Computed values

| Crystal | Space group | Theory | Result |
|---|---|---|---|
| Sc4RhAu2Zn | R-3m | r2SCAN meta-GGA | Sc 3d electron count per atom (filled states) 1.9; normalized first moment of the occupied Sc 3d projected density of states about EF -2.25 eV; Rh 4d electron count per atom (filled states) 8.5; normalized first moment of the occupied Rh 4d projected density of states about EF -2.60 eV; Au 5d electron count per atom (filled states) 9.6; normalized first moment of the occupied Au 5d projected density of states about EF -5.34 eV |
| BaMg8Ag4 | I4/mmm | r2SCAN meta-GGA | Ba 5p electron count per atom (filled states) 6.0; normalized first moment of the occupied Ba 5p projected density of states about EF -13.66 eV; Ag 4d electron count per atom (filled states) 9.9; normalized first moment of the occupied Ag 4d projected density of states about EF -5.12 eV |
| C10H4F4O2 | P-1 | r2SCAN+rVV10 | F 2p electron count per atom (filled states) 5.2; occupied F 2p band centre relative to the VBM -5.84 eV |
| PdPtSb6 | C2/m | r2SCAN+rVV10 | Pd 4d electron count per atom (filled states) 9.2; normalized first moment of the occupied Pd 4d projected density of states about EF -4.21 eV; Pt 5d electron count per atom (filled states) 9.0; normalized first moment of the occupied Pt 5d projected density of states about EF -4.50 eV; Sb 5s electron count per atom (filled states) 1.7; normalized first moment of the occupied Sb 5s projected density of states about EF -9.80 eV |
| MgZr2Ge2 | P4/mbm | r2SCAN meta-GGA | Zr 4d electron count per atom (filled states) 3.3; normalized first moment of the occupied Zr 4d projected density of states about EF -2.13 eV; Ge 4s electron count per atom (filled states) 1.4; normalized first moment of the occupied Ge 4s projected density of states about EF -9.10 eV; Ge 4p electron count per atom (filled states) 3.2; normalized first moment of the occupied Ge 4p projected density of states about EF -3.04 eV |
| C2H2ClN3 | Pca21 | r2SCAN+rVV10 | Cl 3p electron count per atom (filled states) 5.0; occupied Cl 3p band centre relative to the VBM -2.70 eV |
| RbCuMnSe2 | I-4m2 | r2SCAN meta-GGA | Se 4p electron count per atom (filled states) 5.1; occupied Se 4p band centre relative to the VBM -3.07 eV |
| Mg3AgAu2 | P-3m1 | r2SCAN meta-GGA | Ag 4d electron count per atom (filled states) 9.9; normalized first moment of the occupied Ag 4d projected density of states about EF -5.43 eV; Au 5d electron count per atom (filled states) 9.8; normalized first moment of the occupied Au 5d projected density of states about EF -5.08 eV |
| Y2TeSe | P63/mmc | r2SCAN+rVV10 | Y 4d electron count per atom (filled states) 2.3; Te 5s electron count per atom (filled states) 1.6; normalized first moment of the occupied Te 5s projected density of states about EF -12.65 eV; Te 5p electron count per atom (filled states) 4.5; normalized first moment of the occupied Te 5p projected density of states about EF -4.25 eV; Se 4p electron count per atom (filled states) 4.5 |
| Zr6CrIn2 | P-62m | r2SCAN meta-GGA | In 5p electron count per atom (filled states) 2.5; normalized first moment of the occupied In 5p projected density of states about EF -1.97 eV |
| YMg5Pd6 | P2/m | r2SCAN meta-GGA | Y 4d electron count per atom (filled states) 2.2; normalized first moment of the occupied Y 4d projected density of states about EF -2.95 eV; Pd 4d electron count per atom (filled states) 9.6; normalized first moment of the occupied Pd 4d projected density of states about EF -3.26 eV |
| Pd12In3Al | P4/mmm | r2SCAN meta-GGA | Al 3p electron count per atom (filled states) 1.9; normalized first moment of the occupied Al 3p projected density of states about EF -3.89 eV |
| BaLaNiO4 | I4mm | r2SCAN+U | Ba 5p electron count per atom (filled states) 5.8; normalized first moment of the occupied Ba 5p projected density of states about EF -10.76 eV; La 5d electron count per atom (filled states) 1.2; normalized first moment of the occupied La 5d projected density of states about EF -2.83 eV; La 4f electron count per atom (filled states) 0.2; normalized first moment of the occupied La 4f projected density of states about EF -2.09 eV |
| TlVF2 | R-3m | r2SCAN+U+rVV10 | Tl 6s electron count per atom (filled states) 1.6; normalized first moment of the occupied Tl 6s projected density of states about EF -5.91 eV; Tl 6p electron count per atom (filled states) 1.4; normalized first moment of the occupied Tl 6p projected density of states about EF -2.88 eV; V 3d electron count per atom (filled states) 3.4; normalized first moment of the occupied V 3d projected density of states about EF -2.70 eV |
| CaYAuSi3 | Fmmm | r2SCAN meta-GGA | Y 4d electron count per atom (filled states) 2.2; normalized first moment of the occupied Y 4d projected density of states about EF -2.68 eV; Au 5d electron count per atom (filled states) 9.6; normalized first moment of the occupied Au 5d projected density of states about EF -5.98 eV; Si 3p electron count per atom (filled states) 3.2; normalized first moment of the occupied Si 3p projected density of states about EF -3.81 eV |
| Ca5Ni6Ge6 | Im-3m | r2SCAN meta-GGA | Ni 3d electron count per atom (filled states) 9.0; normalized first moment of the occupied Ni 3d projected density of states about EF -1.78 eV; Ge 4s electron count per atom (filled states) 1.6; normalized first moment of the occupied Ge 4s projected density of states about EF -8.83 eV; Ge 4p electron count per atom (filled states) 3.5; normalized first moment of the occupied Ge 4p projected density of states about EF -3.06 eV |
| Bi2Ti3(PO4)6 | R3 | r2SCAN meta-GGA | P 3p electron count per atom (filled states) 1.0; occupied P 3p band centre relative to the VBM -5.09 eV; O 2p electron count per atom (filled states) 5.0; occupied O 2p band centre relative to the VBM -2.86 eV |
| HfTaW4 | F-43m | r2SCAN meta-GGA | Hf 5d electron count per atom (filled states) 3.0; normalized first moment of the occupied Hf 5d projected density of states about EF -2.36 eV; Ta 5d electron count per atom (filled states) 3.9; normalized first moment of the occupied Ta 5d projected density of states about EF -2.27 eV; W 5d electron count per atom (filled states) 5.0; normalized first moment of the occupied W 5d projected density of states about EF -2.88 eV |
| NbRh3Zn2 | P4/mmm | r2SCAN meta-GGA | Nb 4d electron count per atom (filled states) 4.0; normalized first moment of the occupied Nb 4d projected density of states about EF -3.75 eV; Rh 4d electron count per atom (filled states) 8.5; normalized first moment of the occupied Rh 4d projected density of states about EF -2.91 eV; Zn 3d electron count per atom (filled states) 10; normalized first moment of the occupied Zn 3d projected density of states about EF -7.25 eV |
| FrTl(SeO4)2 | R-3 | r2SCAN meta-GGA | Tl 6s electron count per atom (filled states) 0.7; occupied Tl 6s band centre relative to the VBM -5.54 eV; Tl 6p electron count per atom (filled states) 0.7; occupied Tl 6p band centre relative to the VBM -4.03 eV; Se 4p electron count per atom (filled states) 1.4; occupied Se 4p band centre relative to the VBM -4.92 eV |
| Mn3F8·12H2O | P-1 | r2SCAN+U+rVV10 | Mn 3d electron count per atom (filled states) 4.9; occupied Mn 3d band centre relative to the VBM -3.54 eV; O 2p electron count per atom (filled states) 5.1; occupied O 2p band centre relative to the VBM -5.07 eV; H 1s electron count per atom (filled states) 0.3; occupied H 1s band centre relative to the VBM -8.21 eV |
| NaBa4B10O18BrF2 | P21/c | r2SCAN meta-GGA | Br 4p electron count per atom (filled states) 5.7; occupied Br 4p band centre relative to the VBM -0.50 eV; F 2p electron count per atom (filled states) 5.8; occupied F 2p band centre relative to the VBM -2.49 eV |
| Bi4As3 | R-3m | r2SCAN+rVV10 | As 4p electron count per atom (filled states) 3.5; normalized first moment of the occupied As 4p projected density of states about EF -3.22 eV |
| La2P4O13 | C2221 | r2SCAN meta-GGA | O 2p electron count per atom (filled states) 4.9; occupied O 2p band centre relative to the VBM -2.51 eV |
| YFeRuSi2 | I-4m2 | r2SCAN meta-GGA | Y 4d electron count per atom (filled states) 2.2; normalized first moment of the occupied Y 4d projected density of states about EF -2.85 eV; Fe 3d electron count per atom (filled states) 6.7; normalized first moment of the occupied Fe 3d projected density of states about EF -2.78 eV; Ru 4d electron count per atom (filled states) 7.6; normalized first moment of the occupied Ru 4d projected density of states about EF -2.77 eV |
| Hf2PTe | P63/mmc | r2SCAN meta-GGA | Hf 5d electron count per atom (filled states) 3.3; normalized first moment of the occupied Hf 5d projected density of states about EF -3.54 eV; P 3p electron count per atom (filled states) 3.7; normalized first moment of the occupied P 3p projected density of states about EF -4.93 eV; Te 5s electron count per atom (filled states) 1.7; normalized first moment of the occupied Te 5s projected density of states about EF -12.94 eV |
| GeB3 | Imma | r2SCAN meta-GGA | Ge 4s electron count per atom (filled states) 1.2; occupied Ge 4s band centre relative to the VBM -8.14 eV; Ge 4p electron count per atom (filled states) 2.4; occupied Ge 4p band centre relative to the VBM -2.83 eV; B 2p electron count per atom (filled states) 2.4; occupied B 2p band centre relative to the VBM -4.58 eV |
| TlInThCl6 | P-31c | r2SCAN+rVV10 | Tl 6s electron count per atom (filled states) 2.0; occupied Tl 6s band centre relative to the VBM -3.41 eV; Tl 6p electron count per atom (filled states) 0.6; In 5s electron count per atom (filled states) 2.0; occupied In 5s band centre relative to the VBM -1.55 eV; In 5p electron count per atom (filled states) 0.7 |
| Zr3Ni2In3 | P-62m | r2SCAN meta-GGA | Zr 4d electron count per atom (filled states) 3.1; normalized first moment of the occupied Zr 4d projected density of states about EF -2.24 eV; Ni 3d electron count per atom (filled states) 8.8; normalized first moment of the occupied Ni 3d projected density of states about EF -2.36 eV; In 5s electron count per atom (filled states) 1.1; normalized first moment of the occupied In 5s projected density of states about EF -6.29 eV |
| C12H18CuN4O4 | P21 | r2SCAN+rVV10 | C 2p electron count per atom (filled states) 2.7; occupied C 2p band centre relative to the VBM -5.82 eV; O 2p electron count per atom (filled states) 4.9; occupied O 2p band centre relative to the VBM -4.46 eV |
| Zn5Ga4Al | Pmmn | r2SCAN meta-GGA | Zn 3d electron count per atom (filled states) 9.9; normalized first moment of the occupied Zn 3d projected density of states about EF -7.98 eV; Ga 4s electron count per atom (filled states) 1.5; normalized first moment of the occupied Ga 4s projected density of states about EF -6.08 eV; Ga 4p electron count per atom (filled states) 2.6; normalized first moment of the occupied Ga 4p projected density of states about EF -3.91 eV |
| ThB4O8 | C2/c | r2SCAN meta-GGA | Th 6d electron count per atom (filled states) 1.3; occupied Th 6d band centre relative to the VBM -3.15 eV; Th 5f electron count per atom (filled states) 0.6; occupied Th 5f band centre relative to the VBM -2.02 eV; B 2p electron count per atom (filled states) 1.1; occupied B 2p band centre relative to the VBM -5.89 eV |